First-principles data

zinc-blende SiC, Ir incorporated on the C sublattice, +1 charge state, 1 × 10²⁰ defects per cm³, excluding phonon scattering by free carriers
functional: PBEsol (partly with r²SCAN force constants) + T-matrix and Boltzmann transport
remark: the same calculation in r2SCAN missed its lab check on dopants that give free carriers; from a small supercell, whose images affect the defect strongly
LTC at room temperature with the defect modelled solely by its mass difference ΔM: 154 W/m·K